{"compound": "Si: the Si(001) surface with 3 P and 3 H added, and 2 Si removed, structure 3095c7", "method": "PBEsol", "energy referenced to the starting point [eV]": -0.83}
{"compound": "HfO2: monoclinic HfO2 with 1 O and 4 H added, in charge state +2, structure b5cf66", "method": "PBEsol", "energy referenced to the starting point [eV]": -0.16}
{"compound": "SiC: 4H-SiC with 2 C and 1 O added, and 1 Si removed, in charge state −1, structure 275f29", "method": "PBEsol", "energy referenced to the starting point [eV]": -13.81}
{"compound": "SiO2: α-quartz with 1 B, 2 O and 1 H added, structure e14843", "method": "PBEsol", "energy referenced to the starting point [eV]": -13.16}